DFT results

formula & theory & remark & ΔE for moving the solute from its most stable bulk Ru site to the segregation site (negative = downhill) [eV] \\
\hline
Pd diffusion along the [1-210] symmetric tilt boundary with a (10-11) boundary plane in hcp Ru & r2SCAN & this method missed its lab check & -0.14 \\